Simulation summary

r²SCAN gives YNb2Ni9 [R-3m] a states at the Fermi level per eV per atom of its element (Y 4d) of 0.33, a states at the Fermi level per eV per atom of its element (Nb 4d) of 1.09 and a states at the Fermi level per eV per atom of its element (Ni 3d) of 0.84.
r²SCAN+rVV10 gives La4Bi2N2Se [C2/m] a permittivity at 633 nm (ε1) of 10 and a permittivity at 633 nm (ε2) of 3.5.
r²SCAN predicts that Cs2TlAlF6 [Fm-3m] has a mean Bader basin volume (Cs) of 33.5 Å³, a mean Bader basin volume (Tl) of 26.5 Å³, a mean Bader basin volume (Al) of 3.0 Å³ and a mean Bader basin volume (F) of 14.7 Å³.
r²SCAN+rVV10 predicts that LaBiCl6 [C2/m] has an electrons per atom (filled shells, Cl 3p) of 5.4 and a band centre from the valence band top (filled shells, Cl 3p) of -1.48 eV.